## L12 Pd3Ti, +1.6% uniaxial strain along [001], other dimensions held
DFT-r2SCAN results
computed electronic band gap: 0.00 eV

## trigonal ordered In0.5Al0.5N in P3m1, -3.6% biaxial strain in the (10-10) plane, other dimensions held
GW (G₀W₀@PBEsol) results
computed electronic band gap: 2.22 eV
observed: In0.5Al0.5N (alloy, wurtzite, P63mc): optical gap = 2.56 eV (film, sputtered on sapphire, degenerate n-type 10^20-10^21 cm-3, Burstein-Moss shifted)

## trigonal As2CaCd2 in P-3m1, on the lattice of CaCd2Sb2
DFT-HSE06 results
computed electronic band gap: 0.40 eV

## tetragonal ordered ZnS0.5Se0.5 in P-4m2
PBE0@PBE results
computed electronic band gap: 3.51 eV

## AlBN2 in P3m1, -1.5% uniaxial strain along [1-100]
GW (G₀W₀@PBE) results
computed electronic band gap: 5.47 eV

## zinc-blende SeZn
HSE06@PBE results
computed electronic band gap: 2.39 eV
observed: band gap = 2.7 eV (p-type)

## chalcopyrite AgGaS2 in I-42d
HSE06@PBE results
computed electronic band gap: 2.16 eV
observed: band gap = 2.62 eV (298 K)

## HgTe in F-43m
DFT-PBE results
computed electronic band gap: 0.00 eV
observed: band gap = 0.0 eV (zincblende, 298 K, zero-gap, direct)